Simulation summary

wurtzite GaN containing 25 at.% scandium relative to total cations, (0001) film at 0% biaxial strain, one quasi-random Ga36Sc12N48 cell by HSE06 on r²SCAN+rVV10 geometries (remark: this method missed its lab check) → calculated E_gap (counting any defect levels) 3.66 eV
bare Cu(111) surface, Hf(NO3)4 adsorbed on a full inhibitor layer of aniline (bound by aniline → C6H6N* + ½ H2; 5.4 per nm²), less one molecule per cell,, 1.48 nm² cell by transition-state theory on optB88-vdW//r²SCAN+rVV10 (remark: not checked against measurements; with estimated vibrations) → base-10 logarithm of the rate constant for desorption of the intact molecule in s⁻¹ at 150 °C 11.1, base-10 logarithm of the rate constant for desorption of the intact molecule in s⁻¹ at 250 °C 12.4
vapor-phase conversion of Mo(CO)5 into MoHCl(CO)5 via HCl oxidative addition by ωB97M-V//ωB97X-D3(BJ) → Eckart tunneling correction factor for the highest transition state at 100 °C 1, Eckart tunneling correction factor for the highest transition state at 200 °C 1, Eckart tunneling correction factor for the highest transition state at 300 °C 1, Eckart tunneling correction factor for the highest transition state at 400 °C 1
aluminum (Al) (Fm-3m, #225), free-standing (111) slab, 2.3 nm thick,, 10 atomic layers by PBEsol on rescaled r²SCAN geometries (remark: this method missed its lab check on elements' work functions) → electron work function 4.07 eV